Calculated properties

crystal  system  functional  remark  relative energy with respect to the bulk rutile phase (P42/mnm) [meV per cation]
8-cation-layer rutile (P42/mnm) TiO2(100) slab in vacuum  without adsorbed species  LDA on r2SCAN+rVV10 geometries  not checked against measurements; these methods wrongly put other TiO2 phases below rutile  227.2